First-principles data

crystal & space group & system & method & cell volume per atom [Å³ per atom] \\
\hline
NbU$_2$ & #194 & spin polarisation off & r²SCAN & 19.4 \\
Te$_2$S & #43 & - & r2SCAN+rVV10 & 34.7 \\